DFT results

1. Ba₃Bi₂Sb₄ (C2/m, #12): r²SCAN+rVV10 electrons per atom (filled shells, Sb 5s) 1.8, band centre from the Fermi level (filled shells, Sb 5s) -9.16 eV, electrons per atom (filled shells, Sb 5p) 3.8, band centre from the Fermi level (filled shells, Sb 5p) -2.67 eV
2. Ca3Pt2Si4 (C2/m): r2SCAN meta-GGA permittivity at 633 nm (ε1) -2.0, permittivity at 633 nm (ε2) 13
3. CaMgAu₂Zn₂ (P3̄m1, #164): r2SCAN meta-GGA interband ε2 (0.5 eV) 47, interband ε2 (0.75 eV) 22, interband ε2 (1 eV) 22, interband ε2 (1.25 eV) 19, interband ε2 (1.5 eV) 14, interband ε2 (2 eV) 10
4. Y₃Pt₂Si₂ (Cmcm, #63): r2SCAN meta-GGA reflectance (450 nm) 40 %, reflectance (550 nm) 51 %, reflectance (633 nm) 50 %, reflectance (650 nm) 50 %